Calculated properties

DFT (LDA) gives trigonal ScInAl$_2$As$_4$ (#156) (under biaxial strain of -1.5% in the (0001) plane) a mean electron mass of 1.06 m_e.

DFT-PBEsol gives orthorhombic La$_2$YScO$_6$ (#38) (pressure: 10 GPa) (remark: doubtful) a hole mass (harmonic mean over directions) of 1.179 m_e.